{"compound": "rhombohedral chromic chloride", "method": "r²SCAN+U+rVV10", "remark": "without LO-TO splitting", "highest Γ-point phonon frequency [cm^-1]": 378}
{"compound": "copper zinc fluoride (CuZnF₅)", "space_group": "P2₁/c", "method": "r²SCAN and HSE06", "highest infrared-active longitudinal optical mode frequency [cm^-1]": 642}